Simulation summary

Task: estimate the r2SCAN+D3(BJ) result for F₂O₆P₂Si (space group No. 147) (biaxially strained by +1.5% in the (0001) plane).
Answer: electron effective mass 0.54 mₑ

Q: What does DFT-r2SCAN give for RbSeO2F (space group P21/m) (-0.8% biaxial strain in the (001) plane) (remark: doubtful)?
A: The electron effective mass is 1.11 mₑ.

Q: What does DFT-r2SCAN give for KNaCu2S2 (space group Pnnm)?
A: The electron effective mass is 0.18 mₑ.

Task: estimate the DFT (LDA) result for C₂₄H₁₂Cl₆ (space group No. 2).
Answer: electron effective mass 2.06 mₑ

Q: What does HSE12 give for Ge₂SrTe₃ (space group No. 164)?
A: The electron effective mass is 0.21 mₑ.

Task: estimate the HSE06+D3 result for H₄Si (space group No. 217) (biaxially strained by -1.6% in the (111) plane) (remark: doubtful).
Answer: electron effective mass 0.89 mₑ

Q: What does HSEsol give for GeTiO3 (space group P4mm) (at 4 GPa)?
A: The electron effective mass is 0.37 mₑ.

Task: estimate the DFT-PBEsol result for V2MoO8 (space group Cmm2) (-1.5% uniaxial strain along [100]).
Answer: electron effective mass 1.05 mₑ

Task: estimate the DFT-r2SCAN result for C₆H₆BFO₂ (space group No. 14) (biaxially strained by -1% in the (010) plane).
Answer: electron effective mass 2.90 mₑ

Q: What does r2SCAN+D3(BJ) give for MoSe₆W₂ (space group No. 187) (biaxially strained by -0.75% in the (0001) plane)?
A: The electron effective mass is 0.57 mₑ.

Q: What does DFT-r2SCAN give for Br₁₂Pb₃Rb₄Sn (space group No. 87)?
A: The electron effective mass is 0.23 mₑ.

Task: estimate the rev-vdW-DF2 result for AlBNP (space group C2/m).
Answer: electron effective mass 0.56 mₑ

Task: estimate the HSE03 result for Sr3ZnO4 (space group Pm-3m).
Answer: electron effective mass 0.19 mₑ

Task: estimate the rVV10 result for CSe₂ (space group No. 136) (remark: doubtful).
Answer: electron effective mass 0.82 mₑ

Q: What does DFT (LDA) give for GeS₂ (space group No. 72)?
A: The electron effective mass is 0.61 mₑ.

Q: What does GLLB-SC give for α-CdP₂ (+2% biaxial (100) strain at constant perpendicular cell length)?
A: The electron effective mass is 0.58 mₑ.

Q: What does GFN1-xTB (tight binding) give for C₆Si₅Sn (space group No. 146) (uniaxial strain ε = -1% along [0001])?
A: The electron effective mass is 0.62 mₑ.

Task: estimate the DFT-r2SCAN result for Bi₂S₂Te (space group No. 71).
Answer: electron effective mass 0.17 mₑ

Task: estimate the DFT-r2SCAN result for Pb₃S₂Se (space group No. 194) (remark: doubtful).
Answer: electron effective mass 0.29 mₑ

Task: estimate the r2SCAN+rVV10 result for GeIn₂MgO₅ (space group No. 156).
Answer: electron effective mass 0.25 mₑ

Q: What does DFT-HSE06 give for Cl₈Hg₂K₂Pd (space group No. 12) (remark: doubtful)?
A: The electron effective mass is 1.62 mₑ.

Q: What does r2SCAN+rVV10 give for AsGa₃S₂Se (space group No. 8)?
A: The electron effective mass is 0.37 mₑ.

Task: estimate the r2SCAN+D3(BJ) result for C₆H₁₁F₆N₂P (space group No. 14).
Answer: electron effective mass 3.63 mₑ

Task: estimate the DFT-HSE06 result for Fr₂H₄Pd (space group No. 139).
Answer: electron effective mass 0.56 mₑ

Q: What does MN15-L give for HSScSe (space group No. 36)?
A: The electron effective mass is 0.91 mₑ.

Task: estimate the r2SCAN+rVV10 result for Cd₂Mg₃O₈Zn₃ (space group No. 8).
Answer: electron effective mass 0.26 mₑ

Task: estimate the r2SCAN+D3(BJ) result for C₈H₄N₂Se₂ (space group No. 14) (remark: doubtful).
Answer: electron effective mass 3.99 mₑ

Task: estimate the DFT (LDA) result for zinc-blende CdS (space group F-43m) (+0.75% shear strain between [110] and [001]).
Answer: electron effective mass 0.10 mₑ
Experimentally, unstrained CdS (phase not stated) has an electron mass of 0.21 m_e (weighted average over directions).

Task: estimate the DFT-PBEsol result for BaO₆SrZr₂ (space group No. 121).
Answer: electron effective mass 0.70 mₑ

Task: estimate the DFT-HSE06 result for MgNb₂O₆ (space group No. 162) (at the lattice parameters of MgV₂O₆).
Answer: electron effective mass 1.29 mₑ

Task: estimate the HSE06+D3 result for O₃Se (space group No. 63) (pressurized to 4 GPa).
Answer: electron effective mass 0.57 mₑ

Q: What does DFT-PBEsol give for Al₂AsBiH₂Rb₂ (space group No. 6) (uniaxial strain ε = -0.8% along [010])?
A: The electron effective mass is 0.12 mₑ.